HSE12s run on Cs6AlSb3 in P21/m, (010) surface, 6.4 Å film finished: calculated band gap = 0.39 eV
hybrid DFT (HSE06) run on Pt3V2 in No. 139, substitutional Ir on the Pt site (Ir_Pt) (next to 8 Pt and 4 V), 1 in 15 finished: density of states within about 0.4 eV of the Fermi level = 0.492 states/eV per atom